Computed values

Formula; Symmetry; Method; Remark; top zone-centre optical mode [cm-1]
tetragonal Pd4Au; I4/mmm; HSEsol; without LO-TO splitting; 210